DFT results

When the reaction Hf(NEtMe)4 → Hf(NEtMe)3* + NEtMe* (Hf(NEtMe)4 = tetrakis(ethylmethylamido)hafnium) on amorphous HfO2 with 6.7 OH per nm² (1.19 nm² cell) is calculated with ωB97M-V//r2SCAN+rVV10 (remark: not checked against measurements; one patch of a glass that a learned potential made), the adsorbed-product state energy with respect to the isolated reactants is -1.13 eV.